Crystal & Symmetry & Method & Smallest first-neighbour distance of tellurium [Å] & Distance from Te to its farthest first-shell neighbor [Å] \\
\hline
sylvanite AuAgTe$_{4}$ & - & r2SCAN meta-GGA & 2.686 & 3.363 \\
PdPTe & Cm, monoclinic & DFT-LDA & 2.629 & 2.783 \\